Simulation summary

SiO2-on-Si(001) system compressed by 1.5% along both in-plane axes, Si atom (bonded to 1 H at 1.60 Å and 3 Si at 2.32 to 2.33 Å; bonded to the added H; 8.7 Å into the Si from the interface) at interstitial H (charge +1; 8.1 Å into the Si from the interface) in a stack; HSE06 ΔSCF (remark: atoms' shifts narrowly missed their lab check; one small model of the interface; the frozen core made Si's shifts 12% too large in test molecules); silicon 2p core-electron binding energy relative to its average inside the Si with the defect absent 1.15 eV
silicon-I, complex of substitutional Sb and an interstitial Cl atom, charge 0, atom: Si with 1 Cl at 2.08 Å and 3 Si at 2.32 to 2.34 Å, 2.1 Å from the defect; PBEsol ΔSCF on r²SCAN geometries (remark: such values missed their lab check; one k-point can split like atoms by about 0.3 eV; the frozen core may make Si's shifts 10 to 20% too large); E_B(Si 2p) − E_B(Si 2p, perfect crystal) 0.34 eV